Q: What does SG4 give for cadmium indium lead arsenide (CdIn2PbAs4) [I-42m, no. 121]?
A: The ΔEf is -0.01 eV/atom.

Q: What does r2SCAN meta-GGA give for rubidium actinium telluride (RbAcTe2) [P63/mmc, no. 194]?
A: The ΔEf is -1.78 eV/atom.

Q: What does TM give for intermetallic Zr5TaIr2 [P-4m2, no. 115]?
A: The ΔEf is -0.39 eV/atom.

Task: estimate the r²SCAN+D3(BJ) result for barium gallium niobium oxide (Ba2GaNbO6) [Fm-3m, no. 225].
Answer: ΔEf -2.99 eV/atom

Task: estimate the SevenNet-l3i5 (machine-learned potential) result for Ti2GeN [P63/mmc, no. 194].
Answer: ΔEf -1.31 eV/atom

Task: estimate the r2SCAN meta-GGA result for ordered PbSe0.75S0.25 [Cm, no. 8].
Answer: ΔEf -0.50 eV/atom

Q: What does HSE06 hybrid DFT give for MgHg3S4 [P3m1]?
A: The ΔEf is -0.57 eV/atom.

Task: estimate the HSE06 hybrid DFT result for SrGe5Te6 [C2/m, no. 12].
Answer: ΔEf -0.29 eV/atom

Task: estimate the LAK result for Ca2Rh3Al [R-3m] (remark: doubtful: it includes the strain energy of another functional's geometry).
Answer: ΔEf -0.63 eV/atom

Q: What does HSE06 hybrid DFT give for LaLuSe3 [Pnma]?
A: The ΔEf is -2.18 eV/atom.

Q: What does MACE-MPA-0 (machine-learned potential) give for ordered Ba0.5Sr0.5Au2 [Immm, no. 71]?
A: The ΔEf is -0.73 eV/atom.

Task: estimate the mBEEF result for ordered TaIn0.5Al0.5 [I-4m2, no. 119].
Answer: ΔEf 0.06 eV/atom

Q: What does GGA-PBEsol give for In4GaN5 [Imm2]?
A: The ΔEf is -0.08 eV/atom.

Task: estimate the HSE06 hybrid DFT result for InB4PSb4 [I-4, no. 82].
Answer: ΔEf 0.29 eV/atom

Task: estimate the AM05 result for LaCd2SnGe [I4mm].
Answer: ΔEf -0.39 eV/atom

Q: What does r2SCAN meta-GGA give for ordered Mg0.5Zn0.5S [R3m, no. 160]?
A: The ΔEf is -1.30 eV/atom.

Task: estimate the GGA-PBEsol result for ordered Ga0.8Al0.2As [I-4m2, no. 119].
Answer: ΔEf -0.34 eV/atom

Task: estimate the r2SCAN meta-GGA result for intermetallic Ni2Al [Fd-3m, no. 227].
Answer: ΔEf -0.26 eV/atom

Q: What does HSE06 hybrid DFT give for indium aluminum gallium telluride (In2AlGaTe4) [I-42m, no. 121]?
A: The ΔEf is -0.43 eV/atom.

Q: What does DFT-LDA give for intermetallic SrMgAl [P4/nmm, no. 129]?
A: The ΔEf is -0.20 eV/atom.

Q: What does AM05 give for barium calcium silver sulfide (BaCaAg4S4) [C2/m, no. 12]?
A: The ΔEf is -0.82 eV/atom.

Task: estimate the GGA-PBEsol result for intermetallic Pt4GaSn [P4/mmm, no. 123].
Answer: ΔEf -0.39 eV/atom

Task: estimate the vdW-DF-C09 result for sodium lithium yttrium antimonide (NaLi2YSb2) [P-3m1, no. 164].
Answer: ΔEf -0.82 eV/atom

Q: What does GGA-PBEsol give for MgGa2Se2STe [P1, no. 1]?
A: The ΔEf is -0.71 eV/atom.

Q: What does r²SCAN+D3(BJ)-ATM give for Rb2HOBr [P21/m, no. 11]?
A: The ΔEf is -1.72 eV/atom.

Q: What does r²SCAN+SOC give for ordered ZnS0.4Se0.6 [R-3m, no. 166] (remark: doubtful: it includes the strain energy of another functional's geometry)?
A: The ΔEf is -0.58 eV/atom.

Q: What does GGA-PBEsol give for tantalum niobium titanium carbide (Ta2NbTi3C3) [P3m1, no. 156]?
A: The ΔEf is -0.63 eV/atom.

Task: estimate the r2SCAN meta-GGA result for intermetallic V3Ru2Ir [C2/m, no. 12].
Answer: ΔEf -0.32 eV/atom

Q: What does rVV10 give for hafnium titanium tin sulfide (HfTiSnS6) [R3, no. 146]?
A: The ΔEf is -1.15 eV/atom.

Experiment gives Cr2Al (I4/mmm) a formation enthalpy of -32.7 kJ/mol (C11).
Task: estimate the DFT-LDA result for MoSi2-type Cr2Al.
Answer: ΔEf -0.15 eV/atom

Task: estimate the PBEsol+D3(BJ) result for CsRb2Bi [Fm-3m].
Answer: ΔEf -0.45 eV/atom

Task: estimate the HSE06 hybrid DFT result for ordered Hf0.5Ti1.5C [Pm, no. 6].
Answer: ΔEf -0.75 eV/atom